Simulation summary

Task: estimate the DFT (PBEsol) result for Br3MnTl (space group #221) (in the TlMnCl3 lattice).
Answer: total magnetic moment per atom 0.0 μB per atom

Task: estimate the DFT (r2SCAN) result for CoIr2Mo (space group #40).
Answer: lattice constant a 4.333 Å, lattice constant b 9.416 Å, c lattice constant 5.379 Å, density 16.32 g cm⁻³, mean nearest-neighbour (NN) spacing 2.624 Å and shortest Mo nearest-neighbour distance 2.604 Å

Task: estimate the PET-OMat-S (machine-learned potential) result for N8Sn5Zr (space group #166).
Answer: Voigt–Reuss–Hill shear modulus 95.75 GPa, E_VRH 239.5 GPa, second-order elastic constant C11 307.2 GPa, second-order elastic constant C12 98.97 GPa, second-order elastic constant C13 82.85 GPa and second-order elastic constant C33 296.4 GPa

Q: What does r2SCAN+rVV10 give for C8H28F6N2O4V2 (space group #2)?
A: The largest local magnetic moment (spin contribution) is 1.034 μB.

Q: What does optPBE-vdW give for TiAlPt10P2 (space group I4/mmm)?
A: The formation energy is -0.6 eV per atom.

Q: What does PET-OMat-S (machine-learned potential) give for ZrPt8 (space group I4/mmm)?
A: The mean atomic volume is 16 A^3/atom.

Q: What does hybrid DFT (HSE06) give for CFe7InN (space group #129)?
A: The DOS near EF (about ±0.4 eV) is 0.270 states/eV per atom, the spin polarization near the Fermi level is -57.50 % and the largest local magnetic moment (spin contribution) is 3.253 μB.

Q: What does r2SCAN+D3(BJ)-ATM give for Ag2Ga2MgY2 (space group #2) (P-1 ordering) (remark: doubtful: it includes the strain energy of another functional's geometry)?
A: The E − E(C2/m ordering) is 33.08 meV atom⁻¹.

Q: What does DFT (r2SCAN) give for Be4S5Zn (space group #119)?
A: The formation energy is -1.2 eV per atom.

Q: What does DD-r2SCANH give for BrC3N (space group #11) (at 3 GPa)?
A: The theoretical Eg (direct) is 5.356 eV.

Q: What does hybrid DFT (HSE06) give for PbSSe3Zn3 (space group #25) (under uniaxial strain of +1.5% in the [010] direction)?
A: The theoretical bandgap energy is 1.4 eV.

Task: estimate the DFT (r2SCAN) result for VCoSi (space group P-62m) (on the lattice of MnCoSi).
Answer: total magnetic moment per atom 0.4 μB per atom